With DFT-r2SCAN, we obtain for an O vacancy near the interface of amorphous Al₂O₃ on the (001) surface of bixbyite In₂O₃ (4.7 Å from interface 1, on the bixbyite In₂O₃ side) (remark: one site in one model; one charge is only metastable; the same calculation in HSE06 missed its lab check) a +2/+1 thermodynamic transition level with respect to the VBM of bixbyite In₂O₃ of 1.75 eV and a +1/0 thermodynamic transition level with respect to the VBM of bixbyite In₂O₃ of 1.93 eV.